{"formula": "otherwise H-covered Ge(110)", "case": "reaction Ga(CH3)2* + H* → GaCH3* + CH4(g) (elimination from an adsorbed fragment; the group's CH3 leaves with the other site's H) at two bonded surface atoms (Ge-Ga(CH3)2 and Ge-H), 1.36 nm² cell", "xc": "transition-state theory on rev-vdW-DF2//r²SCAN+rVV10", "remark": "not checked against measurements", "log10 of the rate constant in s⁻¹ at 300 °C": -1.2, "log10 of the rate constant in s⁻¹ at 400 °C": 0.9, "log10 of the rate constant in s⁻¹ at 500 °C": 2.5}
{"formula": "SiO₂(101) surface (α-cristobalite) bearing 4.9 OH/nm² as single silanols", "case": "reaction O-Si(OEt)3* + H2O → O-Si(OH)(OEt)2* + EtOH (co-reactant's ligand exchange; following O-H* + Si(OEt)4 → O-Si(OEt)3* + EtOH; the grafted Si is bonded to one O of the surface), 1.63 nm² cell", "xc": "transition-state theory on HSE06-D3(BJ)//r²SCAN+rVV10", "remark": "r2SCAN+rVV10 missed its lab check on barriers; a higher saddle may lie on the way", "log k (base 10, s⁻¹) referenced to the adsorbed state, T = 300 °C": -0.1, "log k (base 10, s⁻¹) referenced to the adsorbed state, T = 400 °C": 1.6}
{"formula": "β-Si₃N₄(0001) with F and NH coverages of 6.0 and 6.0 nm⁻²", "case": "etch step (*N)2(*NH)SiF + HF(g) + NH3(g) → (*N)(*NH)SiF2 + *NH + NH3(g) (HF breaking the Si-N back bond (to *N), with NH3 as the proton's relay), 1.50 nm² cell", "xc": "transition-state theory on HSE06-D3(BJ)//r²SCAN+rVV10 with a ωB97M-V cluster correction", "remark": "r2SCAN+rVV10 missed its lab check on barriers", "decadic logarithm of the barrier-crossing rate constant in s⁻¹ from the adsorbed state at 25 °C": -8.8, "decadic logarithm of the barrier-crossing rate constant in s⁻¹ from the adsorbed state at 250 °C": 0.0, "decadic logarithm of the barrier-crossing rate constant in s⁻¹ from the adsorbed state at 600 °C": 4.8}